Simulation summary

Within DFT (PBE), MoSi2-type Hf₂Cu is found to have a density of states within about 0.2 eV of the Fermi level of 0.480 states/eV per atom and a mean Fermi velocity of 3.941 10⁵ m/s.

Sn₃Si₂CGe₄(100) surface (Imm2, #44) (slab thickness = 8.0 Å) was studied in DFT (PBEsol), where its density of states within about 0.2 eV of the Fermi level equals 0.405 states/eV per atom.

MgPb₃(112̄0) surface (P6̄m2, #187) (slab thickness = 7.0 Å) was studied in DFT (PBEsol) (remark: doubtful), where its density of states within about 0.2 eV of the Fermi level equals 0.509 states/eV per atom.

PdNiGeSi(010) surface (Pmn2₁, #31) (slab thickness = 17.2 Å) was studied in DFT (PBE), where its density of states within about 0.2 eV of the Fermi level equals 0.417 states/eV per atom.

Within DFT (PBEsol), TiVMnCo (P4mm) is found to have a density of states within about 0.2 eV of the Fermi level of 0.903 states/eV per atom, a spin polarisation near the Fermi level of 43.26 % and a largest spin moment on one atom of 0.690 μB.

A freestanding sheet of 3R-tantalum(IV) sulfide (2L) was studied in rSCAN, where its density of states within about 0.2 eV of the Fermi level equals 0.716 states/eV per atom.

The (010) surface of Ta2VC3 (Immm) (10.9 Å film) was studied in DFT (PBE), where its density of states within about 0.2 eV of the Fermi level equals 0.441 states/eV per atom.

Within DFT (PBE), rutile vanadium(IV) oxide(001) surface (slab thickness = 5.7 Å) is found to have a density of states within about 0.2 eV of the Fermi level of 0.501 states/eV per atom, a spin polarisation near the Fermi level of 99.22 % and a largest spin moment on one atom of 0.835 μB.

The (010) surface of TiCoNi2Al2 (Amm2) (6.1 Å film) was studied in DFT (PBEsol) (remark: doubtful: the cell's symmetry or starting geometry may have kept it from a lower structure), where its density of states within about 0.2 eV of the Fermi level equals 0.828 states/eV per atom.

Within DFT-LDA, NiCu₅ (C2/m, #12) is found to have a density of states within about 0.2 eV of the Fermi level of 0.411 states/eV per atom.

Within DFT (PBEsol), Nb₅Te₄(001) surface (I4/m, #87) (slab thickness = 5.4 Å) is found to have a density of states within about 0.2 eV of the Fermi level of 0.742 states/eV per atom.

ordered Hf₀.₅Ti₀.₅N(110) surface (P4/mmm, #123) (slab thickness = 6.6 Å) was studied in DFT (PBEsol), where its density of states within about 0.2 eV of the Fermi level equals 0.404 states/eV per atom.

Within DFT (PBEsol), TaNb₂CN₂(001) surface (Immm, #71) (slab thickness = 14.0 Å) is found to have a density of states within about 0.2 eV of the Fermi level of 0.459 states/eV per atom.

A (100)-oriented surface of costibite (cobalt sulfoantimonide) (slab thickness = 5.4 Å) was studied in DFT (PBEsol), where its density of states within about 0.2 eV of the Fermi level equals 0.692 states/eV per atom, its spin polarisation near the Fermi level equals -32.28 % and its largest spin moment on one atom equals 0.528 μB.

Within DFT (PBE), the (0001) surface of Hf (P6/mmm) (10.1 Å film) is found to have a density of states within about 0.2 eV of the Fermi level of 0.781 states/eV per atom.

Within DFT (PBEsol), Pt2Si (I4/mmm) is found to have a density of states within about 0.2 eV of the Fermi level of 0.253 states/eV per atom and a mean Fermi velocity of 10.44 10⁵ m/s.

ordered MnSe₀.₅Te₀.₅(112̄0) surface (R3m, #160) (slab thickness = 8.5 Å) was studied in DFT (PBEsol) (remark: not the ground state), where its density of states within about 0.2 eV of the Fermi level equals 0.489 states/eV per atom, its spin polarisation near the Fermi level equals -23.28 % and its largest spin moment on one atom equals 4.187 μB.

full-Heusler FeCo₂Ge(110) surface (slab thickness = 6.0 Å) was studied in DFT (PBEsol), where its density of states within about 0.2 eV of the Fermi level equals 0.740 states/eV per atom, its spin polarisation near the Fermi level equals -21.66 % and its largest spin moment on one atom equals 2.855 μB.

Within LDA (VWN), Hf2TiSe6 (R-3) (remark: doubtful) is found to have a density of states within about 0.2 eV of the Fermi level of 0.171 states/eV per atom.

The (001) surface of RhCo2 (Immm) (11.5 Å film) was studied in DFT (PBEsol) (remark: doubtful), where its density of states within about 0.2 eV of the Fermi level equals 1.413 states/eV per atom.

Within DFT (PBEsol), RhNiAl₂(110) surface (P4/mmm, #123) (slab thickness = 8.4 Å) is found to have a density of states within about 0.2 eV of the Fermi level of 0.471 states/eV per atom.

Within DFT (PBEsol), a (0001)-oriented slab of elemental iron (~10 Å thick, outermost Fe replaced by Ni) (remark: doubtful) is found to have a density of states within about 0.2 eV of the Fermi level of 1.458 states/eV per atom, a spin polarisation near the Fermi level of -22.48 % and a largest spin moment on one atom of 1.145 μB.

Within DFT-LDA, rock-salt zirconium mononitride(110) surface (Fm3̄m, #225) (slab thickness = 9.7 Å) is found to have a density of states within about 0.2 eV of the Fermi level of 0.326 states/eV per atom.

Within PBE+D3(BJ), AgInSTe(112̄0) surface (R3m, #160) (slab thickness = 5.9 Å) is found to have a density of states within about 0.2 eV of the Fermi level of 0.623 states/eV per atom.

Within DFT-LDA, TiSnS₄ (C2/m, #12) is found to have a density of states within about 0.2 eV of the Fermi level of 0.199 states/eV per atom.

WC-type niobium mononitride(112̄0) surface (slab thickness = 5.8 Å) was studied in DFT-LDA, where its density of states within about 0.2 eV of the Fermi level equals 0.621 states/eV per atom.

Within PBE+D3(BJ), a freestanding sheet of MoPI (P6₃mc, #186) (1-layer-thick film) (remark: doubtful) is found to have a density of states within about 0.2 eV of the Fermi level of 0.539 states/eV per atom.

ordered PdSi₀.₅Ge₀.₅(010) surface (Pmc2₁, #26) (slab thickness = 12.3 Å) was studied in DFT (PBEsol), where its density of states within about 0.2 eV of the Fermi level equals 0.428 states/eV per atom.

RuCoZnGe (F4̄3m, #216) was studied in DFT (PBE) (remark: doubtful), where its density of states within about 0.2 eV of the Fermi level equals 0.397 states/eV per atom.

PtNiSi₂ (Pmc2₁, #26) was studied in DFT-LDA, where its density of states within about 0.2 eV of the Fermi level equals 0.233 states/eV per atom.

Within r2SCAN meta-GGA, NbWSi₄(100) surface (Cmmm, #65) (slab thickness = 6.8 Å) is found to have a density of states within about 0.2 eV of the Fermi level of 0.756 states/eV per atom.

The (100) surface of TiAl2 (Cmmm) (11.8 Å film) was studied in PW91, where its density of states within about 0.2 eV of the Fermi level equals 0.645 states/eV per atom.